First-principles data

Compound & Space group & Method & Formation enthalpy [eV atom⁻¹] \\
\hline
PrMg5Bi4 & P-3m1 & DFT-r2SCAN & -0.46 \\
Y3Ni2Al2Si2 & Amm2 & DFT-r2SCAN & -0.74 \\